With r2SCAN meta-GGA, we obtain for tetragonal RbNa3Li12Si4O16 (space group #87) a mean Bader basin volume V_Bader of Rb of 22.6 Å^3, a mean Bader basin volume V_Bader of Na of 8.2 Å^3, a mean Bader basin volume V_Bader of Li of 3.0 Å^3, a mean Bader basin volume V_Bader of Si of 2.8 Å^3 and a mean Bader basin volume V_Bader of O of 17.2 Å^3.
Calculations on monoclinic CsRbGeSeS2 (space group #12) with r²SCAN+rVV10 yield a mean Bader basin volume V_Bader of Cs of 39.8 Å^3, a mean Bader basin volume V_Bader of Rb of 28.9 Å^3, a mean Bader basin volume V_Bader of Ge of 14.1 Å^3, a mean Bader basin volume V_Bader of Se of 42.6 Å^3 and a mean Bader basin volume V_Bader of S of 36.3 Å^3.
Calculations on NiAs-type CrSb with r2SCAN meta-GGA yield a mean Bader basin volume V_Bader of Cr of 13.0 Å^3 and a mean Bader basin volume V_Bader of Sb of 28.8 Å^3.
Calculations on triclinic C32H30Cu2N6O6 (space group #2) with r²SCAN+rVV10 yield a mean Bader basin volume V_Bader of N of 12.1 Å^3, a mean Bader basin volume V_Bader of H of 6.2 Å^3, a mean Bader basin volume V_Bader of Cu of 11.1 Å^3, a mean Bader basin volume V_Bader of C of 9.3 Å^3 and a mean Bader basin volume V_Bader of O of 15.5 Å^3.
With r²SCAN+rVV10, we obtain for CsTlPb2Br6 (space group R3) a mean Bader basin volume V_Bader of Cs of 42.4 Å^3, a mean Bader basin volume V_Bader of Tl of 36.4 Å^3, a mean Bader basin volume V_Bader of Pb of 24.9 Å^3 and a mean Bader basin volume V_Bader of Br of 42.5 Å^3.
Calculations on AcMgIO6 (space group P312) with r2SCAN meta-GGA yield a mean Bader basin volume V_Bader of Mg of 4.6 Å^3, a mean Bader basin volume V_Bader of Ac of 22.8 Å^3, a mean Bader basin volume V_Bader of I of 8.3 Å^3 and a mean Bader basin volume V_Bader of O of 15.3 Å^3.
Calculations on monoclinic BaPdO(AsO4) (space group #15) with r2SCAN meta-GGA yield a mean Bader basin volume V_Bader of Ba of 24.1 Å^3, a mean Bader basin volume V_Bader of Pd of 15.4 Å^3, a mean Bader basin volume V_Bader of As of 8.0 Å^3 and a mean Bader basin volume V_Bader of O of 15.2 Å^3.
With r2SCAN meta-GGA, we obtain for tetragonal YRuIrB2 (space group #119) a mean Bader basin volume V_Bader of Y of 14.7 Å^3, a mean Bader basin volume V_Bader of Ru of 16.9 Å^3, a mean Bader basin volume V_Bader of Ir of 19.3 Å^3 and a mean Bader basin volume V_Bader of B of 10.5 Å^3.